DFT results

We ran r²SCAN+rVV10 on Zn2SnTe4 (P-42m) and found that its bulk modulus is 37 GPa.
When monoclinic PuAc2Rb3Te6 (C2/m) is calculated with r²SCAN+rVV10, the hole mass (at 5° from a) is 3.7 m_e, the hole mass (along b) is 14 m_e and the hole mass (at 5° from the normal to the ab plane) is 37 m_e.
We ran r2SCAN on Au6SnGe2 (C2/m) and found that its volume is 19.9 Å³/atom.
We ran r2SCAN on AuRhF6 (R-3) and found that its elastic constant (C15) is 7.7 GPa.
When ScPuI6 (C2/m) is calculated with r²SCAN+rVV10 shifted to the HSE06 gap, the theoretical onset above band gap is 0.38 eV, the onset of direct absorption at 10 per μm is 2.90 eV, the direct absorption at 589 nm is 0.00 per μm and the efficiency of an ideal solar cell 0.5 μm thick by direct absorption is 8.4 %.
We ran r²SCAN+U on orthorhombic PuLa2O6 (Immm) and found that its mean Bader basin volume (La) is 17.7 Å³, its mean Bader basin volume (Pu) is 13.8 Å³ and its mean Bader basin volume (O) is 13.1 Å³.
When KCo(HCO2)3 (C2/c) is calculated with r²SCAN+U shifted to the HSE06 gap, the refractive index at long wavelengths is 1.60, the electronic permittivity is 2.55, the refractive index at 589 nm is 1.62, the birefringence at long wavelengths is 0.110, the birefringence at 589 nm is 0.119 and the Abbe number is 44.
When Hf4NbIr3 (I4/mmm) is calculated with r2SCAN, the volume is 17.6 Å³/atom.
We ran r2SCAN on tetragonal FeW2 (I4/mcm) and found that its resistivity times mean free path along worst axis is 15.8 ×10⁻¹⁶ Ω m².
When monoclinic GaBa3As (C2/m) is calculated with r²SCAN+rVV10, the mean Bader basin volume (Ba) is 35.3 Å³, the mean Bader basin volume (Ga) is 37.2 Å³ and the mean Bader basin volume (As) is 44.1 Å³.
When SrNbNiAs2 (I-4m2) is calculated with r2SCAN, the mean Bader basin volume (Sr) is 19.6 Å³, the mean Bader basin volume (Nb) is 15.6 Å³, the mean Bader basin volume (Ni) is 15.0 Å³ and the mean Bader basin volume (As) is 27.0 Å³.
We ran r²SCAN+rVV10 on monoclinic Ir2Sr3Sb4 (C2/m) and found that its reflectance (450 nm) is 42 %, its reflectance (550 nm) is 46 %, its reflectance (633 nm) is 48 % and its reflectance (650 nm) is 47 %.